First-principles data

## 4H-silicon carbide in P6_3mc, C-on-Si antisite adjacent to a F-for-C substitution, 4H polytype, charge -1, Cs symmetry
RPBE at r²SCAN's lattice results
mean C–C distance (defect C to 3 neighbours): 1.598 Å
F–Si bond length at the defect: 1.638 Å